| Formula | Symmetry | System | Theory | Result |
|---|---|---|---|---|
| AlAs2B3P2(11-20) surface | R3m | film 8.5 angstroms in thickness | LDA | average distance from each atom to its closest neighbor 1.998 Å; vertical distance between the film's topmost and bottommost nuclei 8.025 Å; minimum interatomic distance 1.887 Å |
| Si2VZr(100) surface | Pmn21 | film 5.5 angstroms in thickness | LDA | average distance from each atom to its closest neighbor 2.438 Å; vertical distance between the film's topmost and bottommost nuclei 3.892 Å; minimum interatomic distance 2.345 Å |
| PtAl | P4/mmm | (110) surface, 13.7 Å film | PBE | average distance from each atom to its closest neighbor 2.634 Å; vertical distance between the film's topmost and bottommost nuclei 11.44 Å; minimum interatomic distance 2.564 Å |
| PtS2Se2Sn | C2/m | freestanding sheet, 1 monolayer | PBE+D3(BJ) | average distance from each atom to its closest neighbor 2.480 Å; z_max − z_min of the atomic positions 3.145 Å; lattice parameter a 3.678 Å; lattice constant b 6.345 Å |
| CHfW | - | film, in (11-20) orientation,, thickness ~8 Å, Nb replacing the outermost Hf atoms | PBEsol | average distance from each atom to its closest neighbor 2.097 Å; z_max − z_min of the atomic positions 6.132 Å; shortest interatomic distance between a substituted site and the remainder of the film 2.094 Å |
| alpha-OSn | - | freestanding sheet, 1 monolayer | PBE+D3(BJ) | average distance from each atom to its closest neighbor 2.247 Å; z_max − z_min of the atomic positions 2.371 Å; lattice parameter a 3.816 Å |
| wolframite-type MgO4W(001) surface | - | film 7.5 angstroms in thickness | PBE | average distance from each atom to its closest neighbor 1.859 Å; vertical distance between the film's topmost and bottommost nuclei 6.863 Å; minimum interatomic distance 1.776 Å |
| LaIrGe3 | I4mm | (100) surface, 6.7 Å film | PBE | average distance from each atom to its closest neighbor 2.595 Å; vertical distance between the film's topmost and bottommost nuclei 4.739 Å; minimum interatomic distance 2.391 Å |
| Ca3MnO4(010) surface | C2/m | film 6.6 angstroms in thickness | PBEsol | average distance from each atom to its closest neighbor 2.108 Å; vertical distance between the film's topmost and bottommost nuclei 5.007 Å; minimum interatomic distance 1.953 Å |
| trigonal I3Sb | - | freestanding sheet, 1 monolayer | r2SCAN+D3(BJ) | average distance from each atom to its closest neighbor 3.033 Å; z_max − z_min of the atomic positions 3.559 Å; lattice parameter a 7.466 Å |
| SeTeTi | P3m1 | freestanding sheet, 3-layer-thick film | PBE+D3(BJ) | average distance from each atom to its closest neighbor 2.609 Å; z_max − z_min of the atomic positions 15.81 Å; mean interlayer spacing ⟨d⟩ 6.250 Å |
| ordered Sn0.5Ge0.5Se | Pmc21 | freestanding sheet, 3-layer-thick film | rev-vdW-DF2 | average distance from each atom to its closest neighbor 2.640 Å; z_max − z_min of the atomic positions 14.10 Å; mean interlayer spacing ⟨d⟩ 5.635 Å |
| C2MoSi(11-20) surface | P63mc | film 6.1 angstroms in thickness | LDA | average distance from each atom to its closest neighbor 1.855 Å; vertical distance between the film's topmost and bottommost nuclei 4.887 Å; minimum interatomic distance 1.778 Å |
| AlCoCu(110) surface | I4mm | film 4.0 angstroms in thickness | PBEsol | average distance from each atom to its closest neighbor 2.368 Å; vertical distance between the film's topmost and bottommost nuclei 2.542 Å; minimum interatomic distance 2.356 Å |
| Al2B3GaN3P3(10-10) surface | P31m | film 4.8 angstroms in thickness | PBE | average distance from each atom to its closest neighbor 1.692 Å; vertical distance between the film's topmost and bottommost nuclei 3.612 Å; minimum interatomic distance 1.407 Å |
| HfTiO4 | P2/c | (001) surface, 5.1 Å film | PBE | average distance from each atom to its closest neighbor 1.925 Å; vertical distance between the film's topmost and bottommost nuclei 3.590 Å; minimum interatomic distance 1.811 Å |